First-principles data

According to r2SCAN meta-GGA, rhombohedral Bi2Pd3Mg2 (R3m, No. 160) has a states at the Fermi level per eV per atom of its element (Pd 4d) of 0.25, a states at the Fermi level per eV per atom of its element (Bi 6s) of 0.035 and a states at the Fermi level per eV per atom of its element (Bi 6p) of 0.64.
At the r2SCAN meta-GGA level, Ca7Pt2Au2 (Imm2) shows a states at the Fermi level per eV per atom of its element (Ca 3d) of 0.31, a states at the Fermi level per eV per atom of its element (Pt 5d) of 0.075 and a states at the Fermi level per eV per atom of its element (Au 5d) of 0.025.
At the r2SCAN meta-GGA level, hexagonal AlTa4GeC2 (P-6m2, No. 187) shows a states at the Fermi level per eV per atom of its element (Ta 5d) of 0.47, a states at the Fermi level per eV per atom of its element (Al 3p) of 0.10, a states at the Fermi level per eV per atom of its element (Ge 4s) of 0.034, a states at the Fermi level per eV per atom of its element (Ge 4p) of 0.32 and a states at the Fermi level per eV per atom of its element (C 2p) of 0.079.
According to r2SCAN meta-GGA, orthorhombic Fe2SrAsN (Cmcm, No. 63) has a states at the Fermi level per eV per atom of its element (Sr 4d) of 0.038, a states at the Fermi level per eV per atom of its element (Fe 3d) of 0.20, a states at the Fermi level per eV per atom of its element (As 4s) of 0.004, a states at the Fermi level per eV per atom of its element (As 4p) of 0.023 and a states at the Fermi level per eV per atom of its element (N 2p) of 0.043.
According to r2SCAN meta-GGA, orthorhombic Cr6ErGe6 (Amm2, No. 38) has a states at the Fermi level per eV per atom of its element (Er 5d) of 0.34, a states at the Fermi level per eV per atom of its element (Cr 3d) of 0.44, a states at the Fermi level per eV per atom of its element (Ge 4s) of 0.021 and a states at the Fermi level per eV per atom of its element (Ge 4p) of 0.12.
At the r2SCAN meta-GGA level, orthorhombic Al2Ca5 (Ibam, No. 72) shows a states at the Fermi level per eV per atom of its element (Ca 3d) of 0.19 and a states at the Fermi level per eV per atom of its element (Al 3p) of 0.58.
At the r2SCAN meta-GGA level, orthorhombic AgPtPdSc (Pmmm, No. 47) shows a states at the Fermi level per eV per atom of its element (Sc 3d) of 0.12, a states at the Fermi level per eV per atom of its element (Pd 4d) of 0.029, a states at the Fermi level per eV per atom of its element (Pt 5d) of 0.065 and a states at the Fermi level per eV per atom of its element (Ag 4d) of 0.039.
At the r2SCAN+rVV10 level, rhombohedral Y8AsP3Te3 (R-3m, No. 166) shows a states at the Fermi level per eV per atom of its element (Y 4d) of 0.71, a states at the Fermi level per eV per atom of its element (As 4s) of 0.003, a states at the Fermi level per eV per atom of its element (As 4p) of 0.041, a states at the Fermi level per eV per atom of its element (P 3p) of 0.066, a states at the Fermi level per eV per atom of its element (Te 5s) of 0.003 and a states at the Fermi level per eV per atom of its element (Te 5p) of 0.090.
At the r2SCAN meta-GGA level, rhombohedral PdIrRh2 (R-3m, No. 166) shows a states at the Fermi level per eV per atom of its element (Rh 4d) of 1.29, a states at the Fermi level per eV per atom of its element (Ir 5d) of 1.08 and a states at the Fermi level per eV per atom of its element (Pd 4d) of 0.94.
At the r2SCAN meta-GGA level, tetragonal Ag4La (I4/mmm, No. 139) shows a states at the Fermi level per eV per atom of its element (La 5d) of 0.91, a states at the Fermi level per eV per atom of its element (La 4f) of 0.11 and a states at the Fermi level per eV per atom of its element (Ag 4d) of 0.030.
According to r2SCAN meta-GGA, tetragonal Zr2C (P42/mnm, No. 136) has a states at the Fermi level per eV per atom of its element (Zr 4d) of 0.81 and a states at the Fermi level per eV per atom of its element (C 2p) of 0.094.
At the r2SCAN meta-GGA level, HfMn2Ga4 (I4/mmm) shows a states at the Fermi level per eV per atom of its element (Hf 5d) of 0.74, a states at the Fermi level per eV per atom of its element (Mn 3d) of 0.53, a states at the Fermi level per eV per atom of its element (Ga 4s) of 0.024 and a states at the Fermi level per eV per atom of its element (Ga 4p) of 0.13.
According to r2SCAN meta-GGA, orthorhombic BiAu3La (Cmcm, No. 63) has a states at the Fermi level per eV per atom of its element (La 5d) of 0.70, a states at the Fermi level per eV per atom of its element (La 4f) of 0.11, a states at the Fermi level per eV per atom of its element (Au 5d) of 0.074, a states at the Fermi level per eV per atom of its element (Bi 6s) of 0.025 and a states at the Fermi level per eV per atom of its element (Bi 6p) of 0.73.
According to r2SCAN+rVV10, orthorhombic Al2La5Te2 (Cmce, No. 64) has a states at the Fermi level per eV per atom of its element (La 5d) of 0.93, a states at the Fermi level per eV per atom of its element (La 4f) of 0.071, a states at the Fermi level per eV per atom of its element (Al 3p) of 0.23, a states at the Fermi level per eV per atom of its element (Te 5s) of 0.007 and a states at the Fermi level per eV per atom of its element (Te 5p) of 0.065.
According to r2SCAN meta-GGA, cubic Rh7La4As6 (Im-3m, No. 229) has a states at the Fermi level per eV per atom of its element (La 5d) of 0.36, a states at the Fermi level per eV per atom of its element (La 4f) of 0.032, a states at the Fermi level per eV per atom of its element (Rh 4d) of 0.76, a states at the Fermi level per eV per atom of its element (As 4s) of 0.041 and a states at the Fermi level per eV per atom of its element (As 4p) of 0.34.
According to r2SCAN meta-GGA, cubic Nb6SbTe (Pm-3, No. 200) has a states at the Fermi level per eV per atom of its element (Nb 4d) of 0.50, a states at the Fermi level per eV per atom of its element (Sb 5s) of 0.006, a states at the Fermi level per eV per atom of its element (Sb 5p) of 0.053, a states at the Fermi level per eV per atom of its element (Te 5s) of 0.009 and a states at the Fermi level per eV per atom of its element (Te 5p) of 0.050.
At the r2SCAN meta-GGA level, hexagonal AlGaZr (P-6m2, No. 187) shows a states at the Fermi level per eV per atom of its element (Zr 4d) of 0.46, a states at the Fermi level per eV per atom of its element (Ga 4s) of 0.005, a states at the Fermi level per eV per atom of its element (Ga 4p) of 0.070 and a states at the Fermi level per eV per atom of its element (Al 3p) of 0.084.
At the r2SCAN meta-GGA level, tetragonal Mn5Sb4 (I4/m, No. 87) shows a states at the Fermi level per eV per atom of its element (Mn 3d) of 0.22, a states at the Fermi level per eV per atom of its element (Sb 5s) of 0.020 and a states at the Fermi level per eV per atom of its element (Sb 5p) of 0.31.
At the r2SCAN meta-GGA level, tetragonal Ca2Pd4Ge3Bi (P-4m2, No. 115) shows a states at the Fermi level per eV per atom of its element (Ca 3d) of 0.31, a states at the Fermi level per eV per atom of its element (Pd 4d) of 0.25, a states at the Fermi level per eV per atom of its element (Ge 4s) of 0.050, a states at the Fermi level per eV per atom of its element (Ge 4p) of 0.53, a states at the Fermi level per eV per atom of its element (Bi 6s) of 0.069 and a states at the Fermi level per eV per atom of its element (Bi 6p) of 0.36.
At the r2SCAN meta-GGA level, Ti2NiRhSb2 (R3m) shows a states at the Fermi level per eV per atom of its element (Ti 3d) of 1.31, a states at the Fermi level per eV per atom of its element (Ni 3d) of 0.44, a states at the Fermi level per eV per atom of its element (Rh 4d) of 0.19, a states at the Fermi level per eV per atom of its element (Sb 5s) of 0.010 and a states at the Fermi level per eV per atom of its element (Sb 5p) of 0.12.
According to r2SCAN meta-GGA, monoclinic Ti2MnMg2S6 (C2/m, No. 12) has a states at the Fermi level per eV per atom of its element (Mn 3d) of 0.12, a states at the Fermi level per eV per atom of its element (Ti 3d) of 1.13 and a states at the Fermi level per eV per atom of its element (S 3p) of 0.053.
At the r2SCAN meta-GGA level, tetragonal GaCo4 (I4/m, No. 87) shows a states at the Fermi level per eV per atom of its element (Co 3d) of 0.72, a states at the Fermi level per eV per atom of its element (Ga 4s) of 0.052 and a states at the Fermi level per eV per atom of its element (Ga 4p) of 0.22.
According to r2SCAN meta-GGA, tetragonal Al5PdCo2Ti2 (P4/mbm, No. 127) has a states at the Fermi level per eV per atom of its element (Ti 3d) of 0.62, a states at the Fermi level per eV per atom of its element (Co 3d) of 0.34, a states at the Fermi level per eV per atom of its element (Pd 4d) of 0.21 and a states at the Fermi level per eV per atom of its element (Al 3p) of 0.16.
At the r2SCAN meta-GGA level, tetragonal SnTaSc (P4/nmm, No. 129) shows a states at the Fermi level per eV per atom of its element (Sc 3d) of 1.00, a states at the Fermi level per eV per atom of its element (Ta 5d) of 0.67, a states at the Fermi level per eV per atom of its element (Sn 5s) of 0.006 and a states at the Fermi level per eV per atom of its element (Sn 5p) of 0.090.
At the r2SCAN meta-GGA level, RhPdSb4 (P21/c) shows a states at the Fermi level per eV per atom of its element (Rh 4d) of 0.29, a states at the Fermi level per eV per atom of its element (Pd 4d) of 0.075, a states at the Fermi level per eV per atom of its element (Sb 5s) of 0.027 and a states at the Fermi level per eV per atom of its element (Sb 5p) of 0.55.
At the r2SCAN meta-GGA level, rhombohedral GaMgGe (R-3m, No. 166) shows a states at the Fermi level per eV per atom of its element (Ga 4s) of 0.15, a states at the Fermi level per eV per atom of its element (Ga 4p) of 0.19, a states at the Fermi level per eV per atom of its element (Ge 4s) of 0.064 and a states at the Fermi level per eV per atom of its element (Ge 4p) of 0.19.
At the r2SCAN meta-GGA level, YbFe2Al10 (Cmcm) shows a states at the Fermi level per eV per atom of its element (Yb 5d) of 0.28, a states at the Fermi level per eV per atom of its element (Yb 4f) of 0.90, a states at the Fermi level per eV per atom of its element (Fe 3d) of 0.78 and a states at the Fermi level per eV per atom of its element (Al 3p) of 0.16.
At the r2SCAN meta-GGA level, Y2Sc2BCl5 (C2/m) shows a states at the Fermi level per eV per atom of its element (Y 4d) of 0.72, a states at the Fermi level per eV per atom of its element (Sc 3d) of 0.95, a states at the Fermi level per eV per atom of its element (B 2p) of 0.061 and a states at the Fermi level per eV per atom of its element (Cl 3p) of 0.030.
At the r2SCAN meta-GGA level, monoclinic Al3Pt2Mg2 (C2/m, No. 12) shows a states at the Fermi level per eV per atom of its element (Pt 5d) of 0.11 and a states at the Fermi level per eV per atom of its element (Al 3p) of 0.27.
According to r2SCAN meta-GGA, trigonal Ga2Zn2YLa (P3m1, No. 156) has a states at the Fermi level per eV per atom of its element (La 5d) of 0.26, a states at the Fermi level per eV per atom of its element (La 4f) of 0.020, a states at the Fermi level per eV per atom of its element (Y 4d) of 0.27, a states at the Fermi level per eV per atom of its element (Zn 3d) of 0.007, a states at the Fermi level per eV per atom of its element (Ga 4s) of 0.003 and a states at the Fermi level per eV per atom of its element (Ga 4p) of 0.11.
At the r2SCAN meta-GGA level, monoclinic NbTiZr (Pm, No. 6) shows a states at the Fermi level per eV per atom of its element (Zr 4d) of 1.08, a states at the Fermi level per eV per atom of its element (Ti 3d) of 1.07 and a states at the Fermi level per eV per atom of its element (Nb 4d) of 0.90.
At the r2SCAN+rVV10 level, tetragonal BiCuHf (I4/mmm, No. 139) shows a states at the Fermi level per eV per atom of its element (Hf 5d) of 0.77, a states at the Fermi level per eV per atom of its element (Cu 3d) of 0.071, a states at the Fermi level per eV per atom of its element (Bi 6s) of 0.020 and a states at the Fermi level per eV per atom of its element (Bi 6p) of 0.17.